First-principles data

Within rVV10, VZrCN (R3m) is found to have an E_form of -1.0 eV atom⁻¹.
BrSbSr₂ (I4₁/amd) was studied in HSE06, where its E_form equals -1.7 eV atom⁻¹.
Within r2SCAN, Ge₂HfO₈Si (Cmm2) is found to have an E_form of -2.5 eV atom⁻¹.
Within SCAN, Y6InBiC2 (Fm-3m) is found to have an E_form of -0.8 eV atom⁻¹.
Within OFR2, AgAl₂Au₂La (P-3m1) is found to have an E_form of -0.6 eV atom⁻¹.
HfInIrRu (F-43m) was studied in WC, where its E_form equals -0.6 eV atom⁻¹.
hafnium monosulfide (HfS) (I4₁md) was studied in r²SCAN+rVV10, where its E_form equals -1.8 eV atom⁻¹.
Al₄Ge₄Sc₃Y (Cm) was studied in PET-MAD-S 1.6 (machine-learned potential), where its E_form equals -0.7 eV atom⁻¹.
Within MACE-MPA-0 (machine-learned potential), CRu₃Ti (Pm-3m) is found to have an E_form of -0.2 eV atom⁻¹.
As₃Cd₂CsMg₂ (P4mm) was studied in PET-OMat-S (machine-learned potential), where its E_form equals -0.5 eV atom⁻¹.
C₃Ge₃Si₂ (Pmm2) was studied in r2SCAN, where its E_form equals 0.4 eV atom⁻¹.
Na4KH5 (R-3m) was studied in LDA (remark: doubtful: it includes the strain energy of another functional's geometry), where its E_form equals -0.3 eV atom⁻¹.